First-principles data

- gas-phase proton-transfer reaction ScCl3 + HI → ScCl2I + HCl: PW6B95-D3(BJ)//ωB97X-D3(BJ) (remark: the same calculation in ωB97M-V missed its lab check on transition metals' reaction enthalpies) molar reaction enthalpy Δ_rH at T = 298 K 10.2 kJ/mol